First-principles data

RS-DDH run on GaSbO4 [P2/c, No. 13] finished: calculated direct band gap = 3.694 eV, median energy of optical transitions = 11.80 eV
HSE06+D3 run on CO2 [R-3c, No. 167], at a pressure of 2 GPa finished: calculated direct band gap = 8.667 eV
TPSSh run on Mg6Te5Se [C2/m], -3.6% uniaxial strain along [010], other dimensions held finished: calculated direct band gap = 1.482 eV
evGW0@r²SCAN run on ZrGeO4 [C2/m, No. 12] finished: calculated direct band gap = 6.488 eV, median energy of optical transitions = 11.78 eV
HSE run on Rb4CdAs2 [R-3m, No. 166] finished: calculated direct band gap = 1.200 eV, hole effective mass (harmonic mean over directions) = 2.039 m_e, G_H = 6.53 GPa, VRH Young's modulus = 16.89 GPa, elastic stiffness constant C11 = 24.06 GPa, elastic stiffness constant C12 = 8.52 GPa
HSE run on Ag3Cd2SbO6 [C2/m, No. 12], using the Ag3Cd2BiO6 cell parameters finished: calculated direct band gap = 1.464 eV
rVV10 run on C6Cl2N2S4 [P2_1/c, No. 14], biaxially strained by +2.4% in the (001) plane, cell otherwise fixed finished: calculated direct band gap = 0.885 eV
HSE06+D3 run on ZnGa2S4 [P-3m1, No. 164] finished: calculated direct band gap = 1.631 eV, hole effective mass (harmonic mean over directions) = 0.545 m_e
r²SCAN run on MgB2GeO6 [R-3], +3% shear strain between [1-100] and [0001] finished: calculated direct band gap = 5.439 eV
GLLB-SC run on IrTe6I3 [R-3c, No. 167] finished: calculated direct band gap = 1.435 eV
HISS run on BaSrHf2O6 [R3m, No. 160] finished: calculated direct band gap = 6.126 eV
evGW@r²SCAN run on SiH8 [I-4m2, No. 119] finished: calculated direct band gap = 12.75 eV